DFT results

C₂₀H₁₀Br₈O₄ (space group P-1, No. 2)
functional: SevenNet-l3i5+D3(BJ) (machine-learned potential)
remark: doubtful: it relaxed to a cell whose proportions differ from the given one's by over 8%
bulk modulus: 8 GPa

ordered Zr₀.₅Ti₀.₅Ir₂Cu (space group P4/mmm, No. 123), pressurized to 4 GPa
functional: r2SCAN
volume: 14 Å³ per atom